DFT results

We ran r²SCAN on Y₅PtAu₄ (P4/mmm, no. 123) and found that its interband part of Im ε(ω) at a photon energy of 0.5 eV is 65, its interband part of Im ε(ω) at a photon energy of 0.75 eV is 39, its interband part of Im ε(ω) at a photon energy of 1 eV is 19, its interband part of Im ε(ω) at a photon energy of 1.25 eV is 12, its interband part of Im ε(ω) at a photon energy of 1.5 eV is 6.2 and its interband part of Im ε(ω) at a photon energy of 2 eV is 5.1.
When Sr₂ZnGa₃Ge₄ (P-4m2, no. 115) is calculated with r²SCAN, the interband part of Im ε(ω) at a photon energy of 0.5 eV is 38, the interband part of Im ε(ω) at a photon energy of 0.75 eV is 22, the interband part of Im ε(ω) at a photon energy of 1 eV is 20, the interband part of Im ε(ω) at a photon energy of 1.25 eV is 16, the interband part of Im ε(ω) at a photon energy of 1.5 eV is 16 and the interband part of Im ε(ω) at a photon energy of 2 eV is 20.
We ran r²SCAN on NiPd5Zn6 (Cmmm) and found that its interband part of Im ε(ω) at a photon energy of 0.5 eV is 16, its interband part of Im ε(ω) at a photon energy of 0.75 eV is 14, its interband part of Im ε(ω) at a photon energy of 1 eV is 15, its interband part of Im ε(ω) at a photon energy of 1.25 eV is 14, its interband part of Im ε(ω) at a photon energy of 1.5 eV is 13 and its interband part of Im ε(ω) at a photon energy of 2 eV is 11.
We ran r²SCAN on TiTaNb4 (C2/m) and found that its interband part of Im ε(ω) at a photon energy of 3 eV is 17 and its interband part of Im ε(ω) at a photon energy of 5 eV is 19.
When La₆IrZn₅ (Cmmm, no. 65) is calculated with r²SCAN, the interband part of Im ε(ω) at a photon energy of 0.5 eV is 72, the interband part of Im ε(ω) at a photon energy of 0.75 eV is 46, the interband part of Im ε(ω) at a photon energy of 1 eV is 33, the interband part of Im ε(ω) at a photon energy of 1.25 eV is 28, the interband part of Im ε(ω) at a photon energy of 1.5 eV is 23 and the interband part of Im ε(ω) at a photon energy of 2 eV is 23.
We ran r2SCAN+rVV10 on Ca2Mn2Si2C (I4/mmm) and found that its interband part of Im ε(ω) at a photon energy of 0.5 eV is 48, its interband part of Im ε(ω) at a photon energy of 0.75 eV is 39, its interband part of Im ε(ω) at a photon energy of 1 eV is 35, its interband part of Im ε(ω) at a photon energy of 1.25 eV is 24, its interband part of Im ε(ω) at a photon energy of 1.5 eV is 17 and its interband part of Im ε(ω) at a photon energy of 2 eV is 15.
When LaB₆ (Pm-3m, no. 221) is calculated with r²SCAN, the interband part of Im ε(ω) at a photon energy of 0.5 eV is 6.3, the interband part of Im ε(ω) at a photon energy of 0.75 eV is 1.4, the interband part of Im ε(ω) at a photon energy of 1 eV is 0.55, the interband part of Im ε(ω) at a photon energy of 1.25 eV is 0.30, the interband part of Im ε(ω) at a photon energy of 1.5 eV is 0.22 and the interband part of Im ε(ω) at a photon energy of 2 eV is 1.1.
When CaZnBi₂ (I4/mmm, no. 139) is calculated with r2SCAN+rVV10, the interband part of Im ε(ω) at a photon energy of 0.5 eV is 26, the interband part of Im ε(ω) at a photon energy of 0.75 eV is 19, the interband part of Im ε(ω) at a photon energy of 1 eV is 8.6, the interband part of Im ε(ω) at a photon energy of 1.25 eV is 5.3, the interband part of Im ε(ω) at a photon energy of 1.5 eV is 6.9 and the interband part of Im ε(ω) at a photon energy of 2 eV is 14.
We ran r²SCAN on KCo₂As₂ (I4/mmm, no. 139) and found that its interband part of Im ε(ω) at a photon energy of 0.5 eV is 9.7, its interband part of Im ε(ω) at a photon energy of 0.75 eV is 10, its interband part of Im ε(ω) at a photon energy of 1 eV is 10, its interband part of Im ε(ω) at a photon energy of 1.25 eV is 10, its interband part of Im ε(ω) at a photon energy of 1.5 eV is 17 and its interband part of Im ε(ω) at a photon energy of 2 eV is 14.
We ran r²SCAN on BaYAg2 (P4/mmm) and found that its interband part of Im ε(ω) at a photon energy of 3 eV is 10 and its interband part of Im ε(ω) at a photon energy of 5 eV is 4.2.
We ran r²SCAN on CaLaZnGe (F-43m, no. 216) and found that its interband part of Im ε(ω) at a photon energy of 0.5 eV is 21, its interband part of Im ε(ω) at a photon energy of 0.75 eV is 20, its interband part of Im ε(ω) at a photon energy of 1 eV is 18, its interband part of Im ε(ω) at a photon energy of 1.25 eV is 19, its interband part of Im ε(ω) at a photon energy of 1.5 eV is 19 and its interband part of Im ε(ω) at a photon energy of 2 eV is 14.
We ran r²SCAN on Nb₂V₃Mo₆ (C2/m, no. 12) and found that its interband part of Im ε(ω) at a photon energy of 3 eV is 22 and its interband part of Im ε(ω) at a photon energy of 5 eV is 17.
When FeRuAlSi (F-43m) is calculated with r²SCAN, the interband part of Im ε(ω) at a photon energy of 0.5 eV is 47, the interband part of Im ε(ω) at a photon energy of 0.75 eV is 22, the interband part of Im ε(ω) at a photon energy of 1 eV is 9.4, the interband part of Im ε(ω) at a photon energy of 1.25 eV is 6.6, the interband part of Im ε(ω) at a photon energy of 1.5 eV is 8.2 and the interband part of Im ε(ω) at a photon energy of 2 eV is 16.
We ran r²SCAN on CaAgAl₂ (R-3m, no. 166) and found that its interband part of Im ε(ω) at a photon energy of 3 eV is 10 and its interband part of Im ε(ω) at a photon energy of 5 eV is 4.4.
When Y₂ZnBi₄ (P-4m2, no. 115) is calculated with r2SCAN+rVV10, the interband part of Im ε(ω) at a photon energy of 3 eV is 18 and the interband part of Im ε(ω) at a photon energy of 5 eV is 6.5.
We ran r²SCAN on Ba₂Pt₂Ag (Immm, no. 71) and found that its interband part of Im ε(ω) at a photon energy of 3 eV is 9.2 and its interband part of Im ε(ω) at a photon energy of 5 eV is 6.0.
When Fr₂EuAgBr₆ (Fm-3m, no. 225) is calculated with r2SCAN+rVV10, the interband part of Im ε(ω) at a photon energy of 3 eV is 0.08 and the interband part of Im ε(ω) at a photon energy of 5 eV is 1.4.
We ran r²SCAN on Sc₃Hf₂Sb₃ (P6₃/mcm, no. 193) and found that its interband part of Im ε(ω) at a photon energy of 0.5 eV is 35, its interband part of Im ε(ω) at a photon energy of 0.75 eV is 29, its interband part of Im ε(ω) at a photon energy of 1 eV is 32, its interband part of Im ε(ω) at a photon energy of 1.25 eV is 29, its interband part of Im ε(ω) at a photon energy of 1.5 eV is 17 and its interband part of Im ε(ω) at a photon energy of 2 eV is 12.
We ran r²SCAN on Ba₂PdAg (P2₁/m, no. 11) and found that its interband part of Im ε(ω) at a photon energy of 0.5 eV is 11, its interband part of Im ε(ω) at a photon energy of 0.75 eV is 10, its interband part of Im ε(ω) at a photon energy of 1 eV is 11, its interband part of Im ε(ω) at a photon energy of 1.25 eV is 16, its interband part of Im ε(ω) at a photon energy of 1.5 eV is 16 and its interband part of Im ε(ω) at a photon energy of 2 eV is 11.
When Ir₈In (I4/mmm, no. 139) is calculated with r²SCAN, the interband part of Im ε(ω) at a photon energy of 0.5 eV is 185, the interband part of Im ε(ω) at a photon energy of 0.75 eV is 147, the interband part of Im ε(ω) at a photon energy of 1 eV is 73, the interband part of Im ε(ω) at a photon energy of 1.25 eV is 49, the interband part of Im ε(ω) at a photon energy of 1.5 eV is 44 and the interband part of Im ε(ω) at a photon energy of 2 eV is 35.
When Ag₅As (Cmmm, no. 65) is calculated with r²SCAN, the interband part of Im ε(ω) at a photon energy of 3 eV is 7.9 and the interband part of Im ε(ω) at a photon energy of 5 eV is 5.0.
We ran r²SCAN on Ir₂CuSn₄ (R-3m, no. 166) and found that its interband part of Im ε(ω) at a photon energy of 0.5 eV is 54, its interband part of Im ε(ω) at a photon energy of 0.75 eV is 38, its interband part of Im ε(ω) at a photon energy of 1 eV is 27, its interband part of Im ε(ω) at a photon energy of 1.25 eV is 22, its interband part of Im ε(ω) at a photon energy of 1.5 eV is 19 and its interband part of Im ε(ω) at a photon energy of 2 eV is 17.
When NaAu₂Ga₄ (Pnma, no. 62) is calculated with r²SCAN, the interband part of Im ε(ω) at a photon energy of 0.5 eV is 106, the interband part of Im ε(ω) at a photon energy of 0.75 eV is 81, the interband part of Im ε(ω) at a photon energy of 1 eV is 54, the interband part of Im ε(ω) at a photon energy of 1.25 eV is 46, the interband part of Im ε(ω) at a photon energy of 1.5 eV is 31 and the interband part of Im ε(ω) at a photon energy of 2 eV is 21.
When Ni2RhSe6 (C2/m) is calculated with r2SCAN+rVV10, the interband part of Im ε(ω) at a photon energy of 3 eV is 12 and the interband part of Im ε(ω) at a photon energy of 5 eV is 4.4.